Within PET-MAD-S 1.6 (machine-learned potential), AgPdY2 (P4/mmm) is found to have a formation energy of -0.62 eV atom⁻¹.
Within MACE-MPA-0 (machine-learned potential), thiospinel FeRh2S4 is found to have a formation energy of -0.42 eV atom⁻¹.
Within hybrid DFT (HSE06), Cs2PbSn2Te4 (C2/m) is found to have a formation energy of -0.67 eV atom⁻¹.
Within DFT (PBEsol), Al3La3RhSn2 (P-62m) is found to have a formation energy of -0.73 eV atom⁻¹.
Within SG4, Ag2Au6Zn3 (C2/m) (remark: doubtful: it includes the strain energy of another functional's geometry) is found to have a formation energy of -0.14 eV atom⁻¹.
Ag2NaSe2Tl (P-3m1) was studied in DFT (r2SCAN), where its formation energy equals -0.51 eV atom⁻¹.
A 2D form of HfSe2TaTe2 (Cm) (1-layer) was studied in rVV10, where its formation energy equals -0.60 eV atom⁻¹.
Within vdW-DF3-opt1, In4Pb3GeTe4 (Pm) (remark: doubtful: it includes the strain energy of another functional's geometry) is found to have a formation energy of -0.05 eV atom⁻¹.
Within N12, Ga2IrO6 (Pnnm) (remark: doubtful: it includes the strain energy of another functional's geometry) is found to have a formation energy of -1.22 eV atom⁻¹.
Within DFT (PBEsol), Co7Ge3Si (P3m1) is found to have a formation energy of -0.23 eV atom⁻¹.
MoZn3 (P63/mmc) was studied in hybrid DFT (HSE06) (remark: doubtful: it includes the strain energy of another functional's geometry), where its formation energy equals 0.02 eV atom⁻¹.
TaRu3Al2 (P4/mmm) was studied in mBEEF (remark: doubtful: it includes the strain energy of another functional's geometry), where its formation energy equals -0.81 eV atom⁻¹.